{"compound": "CoFeSc", "space_group": "Imma, #74", "method": "DFT-r2SCAN", "majority-minus-minority spin polarisation of the current [%]": 27, "ħω_p (minimum over directions) [eV]": 3.68, "intraband plasma frequency maximised over crystal directions [eV]": 4.20, "ρλ figure of merit [10⁻¹⁶ Ω m²]": 15.0, "best-axis ρλ product [10⁻¹⁶ Ω m²]": 12.2, "highest ρλ among the transport axes [10⁻¹⁶ Ω m²]": 17.8}
{"compound": "Nb6AuBi", "space_group": "Pmma", "method": "DFT-r2SCAN", "mean atomic volume [Å³/atom]": 20}
{"compound": "CsSc3Ru2Sn", "space_group": "P4/nmm", "method": "DFT-r2SCAN", "modulus of rigidity (G) [GPa]": 21, "E [GPa]": 52}
{"compound": "BiZr8Te15", "space_group": "C2/m", "method": "DFT-r2SCAN", "ΔEf [eV atom⁻¹]": -0.9}
{"compound": "W₅Mg₃LiNaN₁₀", "space_group": "Pm, #6", "method": "DFT-r2SCAN", "mean atomic volume [Å³/atom]": 10}
{"compound": "NbKO₂", "space_group": "R3m, #160", "system": "(11-20) facet", "method": "DFT-r2SCAN", "surface energy per unit area [J m-2]": 0.9}
{"compound": "BiAgW₂Nb₄", "space_group": "Cmcm, #63", "method": "DFT-r2SCAN", "ΔEf [eV atom⁻¹]": 0.1}
{"compound": "P-WCu₂S₄", "method": "DFT-r2SCAN", "modulus of rigidity (G) [GPa]": 14, "E [GPa]": 35}